DFT results

α-cristobalite SiO2(101) with 4.9 Q3 silanols (single Si-OH) per nm², reaction O-H* + SiMe3(NHSiMe3) → O-SiMe3* + SiMe3(NH2) (first ligand exchange), 1.63 nm² cell; RPBE//r²SCAN+rVV10 (remark: r2SCAN+rVV10 missed its lab check on barriers); activation barrier (from the adsorbed state): 0.97 eV; transition-state energy (relative to the separated reactants): 1.23 eV; reverse barrier (from the adsorbed products): 1.35 eV; overall barrier (largest rise from any state to a later one, desorption included): 1.23 eV
F-terminated Si(100)-(2×1), one F per dimer atom, etch step (*Ge)SiF3 → *GeF + SiF2(g) (SiF2 leaving; once the site has reacted with 2 F2; Ge in place of two of the site's Si neighbours), 1.18 nm² cell; rev-vdW-DF2//r²SCAN+rVV10 (remark: r2SCAN+rVV10 missed its lab check on barriers; other bonds change too; the products lie above the transition state; the saddle covers only part of the step); activation barrier: 2.77 eV; overall barrier (largest rise from any state to a later one, desorption included): 2.89 eV